Q: What does DFT (r2SCAN) give for ZnAl2Si2 (C2/m)?
A: The magnetization M is 0.00 μB/atom.

Task: estimate the DFT (r2SCAN) result for Zn3MnVN4 (C2) (remark: the magnetic order is undecided).
Answer: magnetization M 0.00 μB/atom

Q: What does rev-vdW-DF2 give for Sr2HI2 (P-4m2) (remark: the magnetic order is undecided)?
A: The magnetization M is 0.20 μB/atom.

Q: What does DFT (r2SCAN) give for Cu2NbO4F (Cmc2_1)?
A: The magnetization M is 0.00 μB/atom.

Task: estimate the r2SCAN+U result for Mn4O5(OH)3 (P1).
Answer: magnetization M 1.00 μB/atom

Q: What does r2SCAN+rVV10 give for Y3S5 (P2)?
A: The magnetization M is 0.00 μB/atom.

Q: What does r2SCAN+rVV10 give for WAl2As4 (Cm)?
A: The magnetization M is 0.00 μB/atom.

Q: What does DFT (r2SCAN) give for CuGa2Si2 (Cmcm)?
A: The magnetization M is 0.00 μB/atom.

Task: estimate the DFT (r2SCAN) result for NaLi6La4V8O24 (Pmm2).
Answer: magnetization M 0.00 μB/atom

Task: estimate the DFT (r2SCAN) result for Bi3RhZrIr3O14 (C2) (remark: the magnetic order is undecided).
Answer: magnetization M 0.02 μB/atom

Task: estimate the r2SCAN+U result for Li2Ni2Mo3O12 (C2/c).
Answer: magnetization M 0.00 μB/atom

Q: What does DFT (LDA) give for Y12Fe5Pb (Immm) (remark: the magnetic order is undecided)?
A: The magnetization M is 0.07 μB/atom.

Task: estimate the DFT (r2SCAN) result for Cs4WS5 (P2_1/m).
Answer: magnetization M 0.00 μB/atom

Q: What does DFT (r2SCAN) give for Mn2SiO4 (Fddd)?
A: The magnetization M is 0.00 μB/atom.

Q: What does r2SCAN+U give for Cu3(BO3)2 (P21/c)?
A: The magnetization M is 0.00 μB/atom.

Q: What does DFT (r2SCAN) give for K4MgTi3S8 (R-3m) (remark: the magnetic order is undecided)?
A: The magnetization M is 0.12 μB/atom.